Calculated properties

Compound  Symmetry  Case  Functional  Volume [Å3/atom]
Zr5TaSi4  P4/m, no. 83  -  HSE06  18.0
KRhF6  R-3, no. 148  P = 10 GPa  PBEsol  11.4